Simulation summary

Within r2SCAN meta-GGA, Fe3Co7 (P4/mmm) is found to have a density of 8.58 g/cm³, an energy above competing phases of 1 meV/atom, a cohesive energy of 4.84 eV/atom and a states at Fermi level of 0.54 per eV per atom.

Cu3AsS4 (Pmn21) was studied in r2SCAN meta-GGA, where its density equals 4.52 g/cm³, its energy above competing phases equals 24 meV/atom and its cohesive energy equals 3.58 eV/atom. Measurements on it find a density of 4.47 g/cm³ (enargite).

Cr4Al3 (I4/mmm) was studied in r2SCAN meta-GGA, where its density equals 4.69 g/cm³, its energy above competing phases equals 52 meV/atom, its cohesive energy equals 3.68 eV/atom and its states at Fermi level equals 0.31 per eV per atom.

Ni5Ir (C2/m) was studied in r2SCAN meta-GGA, where its density equals 11.90 g/cm³, its energy above competing phases equals 15 meV/atom, its cohesive energy equals 5.06 eV/atom and its states at Fermi level equals 1.11 per eV per atom.

RbCu2Br3 (Cmcm) was studied in r2SCAN+rVV10, where its density equals 4.62 g/cm³, its energy above competing phases equals 5 meV/atom and its cohesive energy equals 3.15 eV/atom.

Sc3Cu4Ge4 (Immm) was studied in r2SCAN meta-GGA, where its density equals 6.52 g/cm³, its energy above competing phases equals -38 meV/atom, its cohesive energy equals 4.54 eV/atom and its states at Fermi level equals 0.19 per eV per atom.

galaxite (manganese aluminum oxide) was studied in r2SCAN+U, where its density equals 4.15 g/cm³ and its energy above competing phases equals -35 meV/atom. In experiments on MnAl2O4 (Fd-3m), the density is 4.12 g/cm³.

CdAsP (C2) was studied in r2SCAN+rVV10, where its density equals 5.17 g/cm³, its energy above competing phases equals 15 meV/atom and its cohesive energy equals 2.79 eV/atom.

MgCl6 (P-1) was studied in r2SCAN meta-GGA, where its density equals 2.18 g/cm³, its energy above competing phases equals 56 meV/atom and its cohesive energy equals 2.29 eV/atom.

ScIr2O6 (P42/mnm) was studied in r2SCAN meta-GGA, where its density equals 8.75 g/cm³, its energy above competing phases equals 20 meV/atom, its cohesive energy equals 5.61 eV/atom and its states at Fermi level equals 0.40 per eV per atom.

K2Zn3F8 (C2/m) was studied in r2SCAN meta-GGA, where its density equals 3.59 g/cm³, its energy above competing phases equals 47 meV/atom and its cohesive energy equals 3.74 eV/atom.

Within r2SCAN+rVV10, Na2CdCl4 (Pbam) is found to have a density of 3.11 g/cm³, an energy above competing phases of 4 meV/atom and a cohesive energy of 3.09 eV/atom.

LaPdCuSi2 (I-4m2) was studied in r2SCAN meta-GGA, where its density equals 6.84 g/cm³, its energy above competing phases equals 0 meV/atom, its cohesive energy equals 5.04 eV/atom and its states at Fermi level equals 0.36 per eV per atom.

Within r2SCAN+rVV10, Sn(SCN)F (Pnma) is found to have a density of 3.35 g/cm³, an energy above competing phases of 247 meV/atom and a cohesive energy of 4.64 eV/atom.

Within vdW-DF-cx, NdOsBr (P-3m1) is found to have a density of 8.28 g/cm³, an energy above competing phases of 21 meV/atom and a states at Fermi level of 0.45 per eV per atom.

Within r2SCAN+rVV10, Hg2CdTeS2 (Cmc2_1) is found to have a density of 6.92 g/cm³, an energy above competing phases of 69 meV/atom and a cohesive energy of 2.24 eV/atom.

Within r2SCAN meta-GGA, double perovskite Sr2YOsO6 is found to have a density of 6.63 g/cm³, an energy above competing phases of -58 meV/atom and a cohesive energy of 6.04 eV/atom.

Within r2SCAN+rVV10, Ca4P2O (I4/mmm) is found to have a density of 2.64 g/cm³, an energy above competing phases of -42 meV/atom and a cohesive energy of 4.62 eV/atom.

YAl2N3 (Cmc2_1) was studied in r2SCAN meta-GGA, where its density equals 4.12 g/cm³, its energy above competing phases equals 99 meV/atom and its cohesive energy equals 5.92 eV/atom.

Mg3InN (Pm-3m) was studied in r2SCAN meta-GGA, where its density equals 4.04 g/cm³, its energy above competing phases equals 99 meV/atom, its cohesive energy equals 2.89 eV/atom and its states at Fermi level equals 0.26 per eV per atom.

CeMnNi4 (F-43m) was studied in r2SCAN meta-GGA, where its density equals 8.64 g/cm³, its energy above competing phases equals 6 meV/atom, its cohesive energy equals 4.61 eV/atom and its states at Fermi level equals 0.45 per eV per atom.

PbAc2I2 (R-3m) was studied in r2SCAN+rVV10, where its density equals 6.84 g/cm³, its energy above competing phases equals -18 meV/atom and its cohesive energy equals 4.08 eV/atom.

Within r2SCAN+U, MgNi2F6 (P4_2/mnm) is found to have a density of 4.27 g/cm³ and an energy above competing phases of 2 meV/atom.

Within r2SCAN meta-GGA, SiO2 (silicon dioxide) (Cm) is found to have a density of 1.77 g/cm³, an energy above competing phases of 21 meV/atom and a cohesive energy of 6.45 eV/atom. Experimentally, SiO2 (hexagonal) has a density of 2650 kg/m³, or 2.65 g/cm³ (298 K). Experimentally, SiO2 (α-tridymite) has a cohesive energy of 6.3675 eV per atom (0 K).

Y4InN3 (P63/mmc) was studied in r2SCAN meta-GGA, where its density equals 5.95 g/cm³, its energy above competing phases equals 31 meV/atom, its cohesive energy equals 5.75 eV/atom and its states at Fermi level equals 0.23 per eV per atom.

K3MoF6 (potassium hexafluoromolybdate(III)) (Fm-3m) was studied in r2SCAN+U, where its density equals 2.96 g/cm³ and its energy above competing phases equals 55 meV/atom. When it is measured, the density is 3.23 g/cm³ ((NH4)3FeF6 type).

Within r2SCAN meta-GGA, Ba2La2CoTe2O12 (R-3) is found to have a density of 6.73 g/cm³, an energy above competing phases of 1 meV/atom and a cohesive energy of 5.33 eV/atom.

CaFeAs2O7 (P2_1/c) was studied in r2SCAN+U, where its density equals 4.00 g/cm³ and its energy above competing phases equals 19 meV/atom.

Ba2CuIrO6 (I4/m) was studied in r2SCAN meta-GGA, where its density equals 7.81 g/cm³, its energy above competing phases equals 14 meV/atom and its cohesive energy equals 5.01 eV/atom.

Mg2O(SO4) (C2/m) was studied in r2SCAN meta-GGA, where its density equals 2.64 g/cm³, its energy above competing phases equals 50 meV/atom and its cohesive energy equals 4.86 eV/atom.

Within r2SCAN meta-GGA, MgGe(BO3)2 (R-3) is found to have a density of 4.10 g/cm³, an energy above competing phases of -3 meV/atom and a cohesive energy of 5.98 eV/atom.

V2Ru3In (P-3m1) was studied in r2SCAN meta-GGA, where its density equals 9.99 g/cm³, its energy above competing phases equals 71 meV/atom, its cohesive energy equals 5.34 eV/atom and its states at Fermi level equals 0.72 per eV per atom.